Simulation summary

trigonal titanium disulphide (TiS₂) (P3̄m1), Va_Ti⁰, supercell size: 27 atoms, chemical potential limit: Ti-rich by PET-OMat-S (machine-learned potential) (remark: doubtful: it includes the strain energy of another functional's geometry) -> ΔE_f 6.77 eV
tetragonal Sc₃InN₄ (I4/mmm), Nᵢ⁰, 32-atom cell, μ_i = μ_i(pure element) by DFT (LDA) (remark: doubtful: it includes the strain energy of another functional's geometry) -> ΔE_f 2.27 eV
orthorhombic hafnium(IV) oxide (HfO₂) (Pbca), Oᵢ⁰, supercell size: 24 atoms, chemical potential limit: O-rich by DFT (r2SCAN) (remark: doubtful: it includes the strain energy of another functional's geometry) -> ΔE_f 1.24 eV
monoclinic Si₂CO₆ (C2), Si_C⁰, 36-atom cell, μ_i = μ_i(pure element) by PBE+D3(BJ) (remark: doubtful: it includes the strain energy of another functional's geometry) -> ΔE_f -4.90 eV
trigonal MgZnO₂ (P3m1), Va_O⁰ (next to 4 Mg), 32-atom cell, μ_i = μ_i(pure element) by SevenNet-0+D3(BJ) (machine-learned potential) -> ΔE_f 6.74 eV
monoclinic InAl₄P₅ (Cm), Va_Al⁰ (site 1 of 4), 30-atom cell, μ_i = μ_i(pure element) by DFT (LDA) (remark: doubtful: it includes the strain energy of another functional's geometry) -> ΔE_f 5.23 eV
monoclinic TiTaNbO₆ (C2/m), Nb_Ta⁰ (site 1 of 2), 36-atom cell, μ_i = μ_i(pure element) by DFT (PBEsol) -> ΔE_f 0.61 eV
RuCuAl4 (P4/mmm), neutral C interstitial, 24-atom cell, from the pure elements by DFT (PBEsol) -> ΔE_f 1.00 eV
rhombohedral Zn₃AlGaO₆ (R3m), Va_O⁰ (site 6 of 6), 33-atom cell, μ_i = μ_i(pure element) by SevenNet-l3i5+D3(BJ) (machine-learned potential) -> ΔE_f 4.93 eV
trigonal Zn₄S₃Se (P3m1), S_Se⁰, 32-atom cell, μ_i = μ_i(pure element) by DFT (PBE) -> ΔE_f -0.29 eV
tetragonal Ti₂ZrCN₂ (I4mm), N_C⁰, 30-atom cell, μ_i = μ_i(pure element) by PET-MAD-S 1.6 (machine-learned potential) -> ΔE_f -1.63 eV
GeIn2Te4, neutral In-on-Ge antisite in a sheet, 28-atom cell, from the pure elements by DFT (LDA) (remark: doubtful: it includes the strain energy of another functional's geometry) -> ΔE_f -0.68 eV
theta-Al₂Cu (I4/mcm), Nᵢ⁰, supercell size: 24 atoms, chemical potential limit: Cu-rich by DFT (PBE) -> ΔE_f -1.01 eV
ε-Fe2N-type tungsten hemicarbide, Bᵢ⁰, supercell size: 27 atoms, chemical potential limit: W-rich by PET-MAD-S 1.6 (machine-learned potential) -> ΔE_f 0.88 eV
beta-potassium bismuth disulfide, Cuᵢ⁰, 28-atom cell, μ_i = μ_i(pure element) by PET-OMat-S (machine-learned potential) -> ΔE_f 1.14 eV
monoclinic Ti₃NbB₄ (Pm), Va_B⁰ (site 1 of 4), 32-atom supercell, -2.4% in-plane biaxial strain, (010)-oriented in the ordered crystal's frame, pure-element reservoirs by DFT (PBE) -> ΔE_f 2.99 eV
trigonal WMoSe₂Te₂ (P3m1), W_Te⁰ (next to 3 Mo), 24-atom cell, μ_i = μ_i(pure element) by RPBE (remark: doubtful: it includes the strain energy of another functional's geometry) -> ΔE_f 4.64 eV
Sr3CaSi8 (R32), neutral Si vacancy (site 1 of 2), 24-atom cell, from the pure elements by DFT (r2SCAN) -> ΔE_f 1.19 eV
trigonal K₄PtGeF₁₂ (P3̄m1), Hᵢ⁰, 36-atom cell, μ_i = μ_i(pure element) by PW91 (remark: doubtful: it includes the strain energy of another functional's geometry) -> ΔE_f 0.40 eV
2H-aluminium nitride, Liᵢ⁰, 48-atom cell, μ_i = μ_i(pure element) by SevenNet-l3i5+D3(BJ) (machine-learned potential) -> ΔE_f 1.35 eV
tetragonal RuAl₂ (I4/mmm), Hᵢ⁰, supercell size: 27 atoms, chemical potential limit: Ru-rich by DFT (r2SCAN) -> ΔE_f 1.02 eV
trigonal MgSn₂SSe₂ (P3̄m1), Va_S⁰, 24-atom cell, μ_i = μ_i(pure element) by DFT (PBE) -> ΔE_f 1.89 eV
hexagonal La₅Sb₃ (P6₃/mcm), Va_La⁰ (8-fold site), supercell size: 32 atoms, chemical potential limit: Sb-rich by DFT (PBE) -> ΔE_f -0.28 eV
hexagonal TaW₂Mo₂N₅ (P6̄m2), Va_Ta⁰, 40-atom cell, μ_i = μ_i(pure element) by DFT (PBE) -> ΔE_f 1.24 eV